Simulation summary

Formula  Space group  Case  Theory  Remark  Result  experiment
NaIn2BiI6  No. 146  -  AM05  -  elastic Debye temperature θD 68.09 K  -
Mg5ZnO6  No. 155  -  HSE06  -  calculated band gap 4.40 eV  -
K3Pr2YS6  No. 12  -  PBEsol  -  net magnetic moment μ 0.33 μ_B/atom  -
WMo2AlC2  No. 194  -  r2SCAN  -  volume per atom 12.5 Å³ per atom  -
HfZrSnSe6  P312  -1.5% biaxial strain in the (0001) plane  r2SCAN+D3(BJ)  -  strain along the (0001) plane normal 0.836 %  -
CsBe4As3  No. 123  -  r2SCAN  -  orientationally averaged effective hole mass (harmonic average) 0.282 mₑ  -
Ca4TeO3  No. 221  -  LDA  doubtful: it includes the strain energy of another functional's geometry  formation enthalpy -2.18 eV atom⁻¹  -
Ba2MgIn3  No. 8  (001) biaxial strain, ε = -1.5%  r2SCAN  without LO-TO splitting  highest-frequency Γ mode without LO–TO splitting 220 cm⁻¹  -
HfAuAl  No. 216  (001) biaxial strain, ε = -0.5%  LDA  -  calculated minimum direct energy gap 0.622 eV  -
ordered In0.25Al0.75P0.5Sb0.25As0.25  No. 38  -  rVV10  -  volume per atom 25.2 Å³ per atom  -
AgAl6  C2/m  -  PBEsol  -  room-temperature resistivity 6.4 micro-ohm cm  -
AuCuGa  No. 156  -  HSEsol  -  calculated band gap 0.00 eV  -
MgHg4STe4  Imm2  -  N12  -  frequency of the lowest Γ-point optical mode (negative values denote imaginary frequencies) 13.87 cm⁻¹  -
TiCr5  No. 12  constrained to the TiV5 lattice  MACE-MPA-0 (machine-learned potential)  without LO-TO splitting  highest-frequency Γ mode without LO–TO splitting 233 cm⁻¹  -
chalcopyrite AgTlSe2  I-42d  -0.75% biaxial strain in the (100) plane  r2SCAN  -  frequency of the lowest Γ-point optical mode (negative values denote imaginary frequencies) 22.70 cm⁻¹  -
Mg3BN3 (magnesium boron nitride)  No. 123  P4/mmm starting geometry  r2SCAN  -  unit cell dimension a 3.085 Å; length of lattice vector c 7.841 Å; crystallographic density Dx 2.798 g/cm^3; average distance from each atom to its closest neighbor 1.751 Å; min. NN distance for Mg 2.017 Å  Mg3BN3 (hexagonal, Mg3BN3(I), low-pressure phase, P63/mmc): density = 2.39 g/cm³